RPBE//rev-vdW-DF2 predicts that the reaction MoCp(CO)2* → Mo(CO)2* + (Cp)* on Mo(110) precovered with 11.4 O per nm² (in-plane cell area 1.75 nm²) (remark: this method puts whole depositions too far uphill; the layer rearranges into a higher form than its reference, and a lower one may exist; the layer has a lower arrangement that the search missed) has a reaction energy with each species adsorbed separately of 2.18 eV.
r2SCAN+rVV10 gives the reaction OH* + tBuCOOH → O2CtBu* + H2O (tBuCOOH = pivalic acid) on amorphous SiO₂ with a methylated surface, used as a model of SiOCH, having 2.8 Si-CH₃ and 1.4 OH per square nanometer (A = 1.45 nm² per cell) (remark: not checked against measurements; one patch of a glass that a learned potential made; the slab may have a lower form) an energy of the adsorbed products relative to the separated reactants of -0.20 eV, a ΔE_r for non-interacting reactants going to non-interacting products of -0.04 eV and a desorption energy of the gaseous by-product of 0.15 eV.
optB88-vdW//rev-vdW-DF2 predicts that the reaction acac* + O* → CH3C(O)CHC(CH2)O* + OH* on Ru(0001) (acac: acetylacetonate) (remark: not checked against measurements) has a reaction energy with each species adsorbed separately of 0.24 eV.
optB88-vdW//rev-vdW-DF2 predicts that the reaction CH3CHC(O)CHCHCHC* → CH3CHC(O)CCHCHC* + H* on Ir(111) (remark: not checked against measurements) has a reaction energy with each species adsorbed separately of 0.19 eV.
rev-vdW-DF2 predicts that the loss of one H atom from adsorbed CHCCCH₂CHC to the Rh(211) surface, leaving CHCCCHCHC* and H* (remark: not checked against measurements) has a reaction energy with each species adsorbed separately of -0.10 eV.
rev-vdW-DF2//r2SCAN+rVV10 gives the reaction O-H* + Si2Cl6 → O-Si(SiCl3)Cl2* + HCl (first ligand exchange; SiCl3 = trichlorosilyl) on α-phase Al₂O₃(0001) surface after hydroxylation, with an areal density of bridging OH of 15.3 nm⁻² (A = 1.37 nm² per surface cell) (remark: not checked against measurements) an energy change from the separated reactants to the separated products, at the energetically preferred site found of -0.88 eV.
RPBE//rev-vdW-DF2 gives the surface reaction NH₃(ads) + O(ads) → NH₂(ads) + OH(ads) on γ-TiAl(110), Al-terminated (remark: not checked against measurements) a reaction energy with each species adsorbed separately of 0.59 eV.